{"formula": "complex of one oxygen vacancy and 2 fluorine atoms near the interface of orthorhombic-phase HfO2(100) on amorphous SiO2", "case": "offset 0.7 Å from interface no. 1 toward the interior of the orthorhombic HfO2", "xc": "HSE", "remark": "one site in one model; this method missed its lab check", "Fermi-contact term A_iso for Hf-177, atom of highest spin density, q = -1 [MHz]": 34.9}